{"formula": "Mn2Ga2Ge", "sg": "P-3m1", "case": "(10-10) surface, 10.6 Å film", "xc": "MVS", "magnetic moment per atom [μ_B/atom]": 1.2}
{"formula": "MnNi2Zn(1 0 0) surface", "sg": "I4/mmm", "case": "7.5 Å film", "xc": "DFT-HSE06", "magnetic moment per atom [μ_B/atom]": 1.3}